Within DFT-r2SCAN, Pd4GaAl3 (R3) (remark: metallic, and in good metals electrons carry most of the heat) is found to have a Pugh's ductility index (B/G) of 2.37, a longitudinal sound velocity vL of 5.55 km s⁻¹, a transverse elastic wave velocity vt of 2.88 km s⁻¹, an average sound velocity of 3.22 km s⁻¹, a θ_Debye of 394 K and a minimum lattice thermal conductivity κ_min of 1.1 W m-1 K-1. Within DFT-r2SCAN, BaLaNi₄Si₂ (P6̄m2) (remark: metallic, and in good metals electrons carry most of the heat) is found to have a Pugh's ductility index (B/G) of 2.71, a longitudinal sound velocity vL of 4.67 km s⁻¹, a transverse elastic wave velocity vt of 2.32 km s⁻¹, an average sound velocity of 2.61 km s⁻¹, a θ_Debye of 293 K and a minimum lattice thermal conductivity κ_min of 0.74 W m-1 K-1. Within DFT-r2SCAN, Ni₃Ir₃Ga₂ (Pmmm) (remark: metallic, and in good metals electrons carry most of the heat) is found to have a Pugh's ductility index (B/G) of 3.16, a longitudinal sound velocity vL of 4.85 km s⁻¹, a transverse elastic wave velocity vt of 2.29 km s⁻¹, an average sound velocity of 2.58 km s⁻¹, a θ_Debye of 328 K and a minimum lattice thermal conductivity κ_min of 0.96 W m-1 K-1. C₁₆H₂₀NiO₁₀ (P1̄) was studied in r2SCAN+rVV10, where its Pugh's ductility index (B/G) equals 2.32, its longitudinal sound velocity vL equals 4.67 km s⁻¹, its transverse elastic wave velocity vt equals 2.44 km s⁻¹, its average sound velocity equals 2.73 km s⁻¹, its θ_Debye equals 401 K and its minimum lattice thermal conductivity κ_min equals 1.3 W m-1 K-1.